DFT results

r²SCAN+rVV10//rev-vdW-DF2 gives AlH2(hfac) adsorbed on Al-terminated θ-CuAl2(001) (hfac: hexafluoroacetylacetonate) (remark: the same calculation in rev-vdW-DF2 missed its lab check) an adsorption energy E_ads (negative = bound) of -3.02 eV and an E_form (ref. Al(s), H2O(g), CH4(g), HF(g), H2(g)) of 6.56 eV. RPBE-D3//r²SCAN+rVV10 predicts that HF adsorbed on fluorinated MgO(111), with 13.1 bridging F per nm² (1.09 intact molecules per nm²) (remark: not checked against measurements) has an adsorption energy (negative if bound) of -0.15 eV. r²SCAN+rVV10 gives H2 adsorbed on bare W(110) (coverage 0.88 per nm², intact) (remark: this method missed its lab check; partly dissociated, with a bond stretched by over 18%; at best metastable, as a reacted form is lower in r2SCAN+rVV10) an adsorption energy (negative if bound) of -0.57 eV. RPBE-D3//r²SCAN+rVV10 gives the N2/monoclinic ZrO2(-111) adsorption system, bare surface (0.75 intact molecules per nm²) an adsorption energy (negative if bound) of -0.22 eV. vdW-DF2 predicts that SiMe2Cl2 adsorbed on bare Ir(111) (0.98 intact molecules per nm²) (remark: the same calculation in r2SCAN+rVV10 missed its lab check; at best metastable, as a reacted form is lower in r2SCAN+rVV10) has an adsorption energy (negative if bound) of -0.44 eV. HSE06-D3//r²SCAN+rVV10 predicts that Ru(EtCp)2 adsorbed on bare rutile TiO2(110) (coverage 0.87 per nm², intact) (remark: not checked against measurements; depends on the slab's thickness) has an adsorption energy (negative if bound) of -1.43 eV. r²SCAN+rVV10 gives PhSH adsorbed on α-cristobalite SiO2(101) with 2.4 OSiMe3 and 2.4 OH per nm² (coverage 0.61 per nm², intact) (remark: not checked against measurements; distant slab atoms move, so it may depend on the cell's size; one of several forms of this termination) an adsorption energy (negative if bound) of -0.67 eV. r²SCAN+rVV10 gives AlCl3 on Si(110) whose top Si atoms each carry one H (0.80 intact molecules per nm²) (remark: not checked against measurements; counts from the monomer, though the vapour can be largely dimers) an adsorption energy (negative if bound) of -0.66 eV. rev-vdW-DF2//r²SCAN+rVV10 gives SiH2(NEt2)2 adsorbed on chlorinated monoclinic HfO2(-111), with 2.3 terminal Cl and 6.9 bridging Cl per nm² (0.57 intact molecules per nm²) (remark: not checked against measurements) an adsorption energy (negative if bound) of -0.60 eV. r²SCAN+rVV10//rev-vdW-DF2 predicts that C2H6 adsorbed on Ru(10-11) (remark: the same calculation in rev-vdW-DF2 missed its lab check) has an adsorption energy E_ads (negative = bound) of -0.48 eV and a formation energy with CH4(g) and H2(g) as reference states of 0.32 eV. ωB97M-V//r²SCAN+rVV10 gives Ta(NMe2)5 adsorbed on β-Si3N4(0001) with 6.0 NH2 and 6.0 NH per nm² (0.67 intact molecules per nm²) (remark: not checked against measurements) an adsorption energy (negative if bound) of -0.80 eV. optB88-vdW//rev-vdW-DF2 gives CH3CHCH2 adsorbed on Si-terminated C49-TiSi2(021) (axes a < c < b) (remark: the same calculation in rev-vdW-DF2 missed its lab check) an adsorption energy E_ads (negative = bound) of -1.09 eV and a formation energy with CH4(g) and H2(g) as reference states of 1.71 eV. HSE06-D3//r²SCAN+rVV10 gives SiF4 on the rutile SnO2 (110) surface, bare (0.78 intact molecules per nm²) (remark: not checked against measurements; depends on the slab's thickness; at best metastable, as a reacted form is lower in r2SCAN+rVV10) an adsorption energy (negative if bound) of -0.90 eV. RPBE//rev-vdW-DF2 gives CH3Cl* on the Si-terminated hexagonal MoSi2(10-11) surface (remark: the same calculation in rev-vdW-DF2 missed its lab check) an adsorption energy E_ads (negative = bound) of 0.10 eV and an energy of formation from CH4(g), HCl(g) and H2(g) of 1.04 eV. RPBE-D3//r²SCAN+rVV10 predicts that HCOOH on pristine cubic (bixbyite) Y2O3(111) (0.52 intact molecules per nm²) (remark: at best metastable, as a reacted form is lower in r2SCAN+rVV10) has an adsorption energy (negative if bound) of -1.08 eV. RPBE-D3//r²SCAN+rVV10 predicts that H2O adsorbed on bare α-Al2O3(0001) (coverage 0.73 per nm², intact) has an adsorption energy (negative if bound) of -1.16 eV. rev-vdW-DF2//r²SCAN+rVV10 gives InMe3 adsorbed on bare Cu2O(111) (coverage 0.81 per nm², intact) (remark: not checked against measurements; partly dissociated, with a bond stretched by over 18%; the surface is metastable, as it has a lower form) an adsorption energy (negative if bound) of -1.90 eV. vdW-DF2 predicts that Al(iBu)3 adsorbed on bare Cu(111) (0.67 intact molecules per nm²) (remark: the same calculation in r2SCAN+rVV10 missed its lab check) has an adsorption energy (negative if bound) of -0.95 eV. rev-vdW-DF2//r²SCAN+rVV10 gives TiCl4 on AlN(0001) with 75% of top Al sites capped by NH2 and 25% by NH3 (1.00 intact molecules per nm²) (remark: not checked against measurements; the slab has an unscreened polarization field) an adsorption energy (negative if bound) of -0.39 eV. ωB97M-V//r²SCAN+rVV10 gives MoCl5 on a free-standing MoS2 monolayer (0.72 intact molecules per nm²) (remark: not checked against measurements) an adsorption energy (negative if bound) of -0.56 eV. r²SCAN+rVV10 predicts that the CO adsorption complex on clean Rh(111) (1.01 intact molecules per nm²) (remark: this method missed its lab check) has an adsorption energy (negative if bound) of -2.24 eV. RPBE//rev-vdW-DF2 gives Ni(CO)4 adsorbed on Ni/Si-terminated NiSi(111) (remark: the same calculation in rev-vdW-DF2 missed its lab check; some starts fell apart, so it may be short-lived) an adsorption energy E_ads (negative = bound) of 0.50 eV and a formation energy relative to Ni(s), CH4(g), H2O(g) and H2(g) of 8.72 eV. optB88-vdW//rev-vdW-DF2 gives CH3CCC(CH3)O(ads) on CoSi2(110) with Co/Si termination (remark: the same calculation in rev-vdW-DF2 missed its lab check) an adsorption energy E_ads (negative = bound) of -3.11 eV and an energy of formation from CH4(g), H2O(g) and H2(g) of 4.23 eV. r²SCAN+rVV10//rev-vdW-DF2 gives MoBr4 adsorbed on Mo(110) precovered with 14.3 Zn per nm² (1.12 nm² cell) (remark: the same calculation in rev-vdW-DF2 missed its lab check on clean surfaces) an adsorption energy E_ads (negative = bound) of -3.15 eV. RPA+rSE@PBEsol//r²SCAN+rVV10 predicts that AlMe2Cl adsorbed on fluorinated bixbyite In2O3(111), with 3.4 bridging F per nm² (0.56 intact molecules per nm²) (remark: not checked against measurements; counts from the monomer, though the vapour can be largely dimers; at best metastable, as a reacted form is lower in r2SCAN+rVV10) has an adsorption energy (negative if bound) of -2.26 eV. optB88-vdW//rev-vdW-DF2 gives CH3Cl adsorbed on Co(0001) (remark: the same calculation in rev-vdW-DF2 missed its lab check) an adsorption energy E_ads (negative = bound) of -0.51 eV and an energy of formation from CH4(g), HCl(g) and H2(g) of 0.32 eV. r²SCAN+rVV10 predicts that the NH2 adsorption complex on clean Ni(111) (1.20 intact molecules per nm²) (remark: this method missed its lab check) has an adsorption energy (negative if bound) of -2.97 eV. ωB97M-V//r²SCAN+rVV10 predicts that HF adsorbed on a free monolayer of MoSe2 (coverage 0.66 per nm², intact) (remark: not checked against measurements) has an adsorption energy (negative if bound) of -0.13 eV. rev-vdW-DF2//r²SCAN+rVV10 gives atomic H adsorbed on 4H-SiC(000-1), with one H on each top C atom (θ = 1.02 nm⁻²) (remark: not checked against measurements) an adsorption energy (negative if bound) of -0.09 eV and an adsorption energy per half H2 molecule consumed, free H2 as reference of 2.34 eV. RPBE//rev-vdW-DF2 gives Si2H6 adsorbed on Si-terminated MnP-type RhSi(011) (axes b < a < c) (remark: the same calculation in rev-vdW-DF2 missed its lab check; some starts fell apart, so it may be short-lived) an adsorption energy E_ads (negative = bound) of 0.09 eV and a formation energy with SiH4(g) and H2(g) as reference states of 0.21 eV. r²SCAN+rVV10//rev-vdW-DF2 predicts that SiH2Cl2 adsorbed on Ni-terminated δ-Ni2Si(100) (axes b < a < c) precovered with 2.9 PF3 per nm² (1.05 nm² of surface per periodic cell) (remark: the same calculation in rev-vdW-DF2 missed its lab check on clean surfaces; the layer rearranges into a higher form than its reference, and a lower one may exist; it may split as it lands) has an adsorption energy E_ads (negative = bound) of -1.69 eV and an adsorption energy difference from the bare surface (positive if weaker) of 0.46 eV. RPBE gives N adatom on the bare β-Mo2N(001) surface (θ = 0.69 nm⁻²) (remark: the same calculation in r2SCAN+rVV10 missed its lab check; the surface is metastable, as it has a lower form) an adsorption energy (negative if bound) of -5.72 eV and an adsorption energy per half N2 molecule consumed, free N2 as reference of -0.65 eV.